Within B3LYP-D4/C-PCM with 12 explicit outer waters, [Ti(C₆H₄O₂)(OH)₃(H₂O)]⁻ dissolved in water (octahedral, singlet, ligand bound by 2 phenolic O; ligand, in any protonation state: catecholate) is found to have a mean bond length from Ti to the ligand's phenolic O of 2.041 Å, an average titanium–hydroxide bond distance of 1.867 Å, an average Ti–Ow bond distance of 2.280 Å, a H-bond count with outer waters (solute as donor) of 5 and a total number of HBs accepted from the outer solvating waters of 7.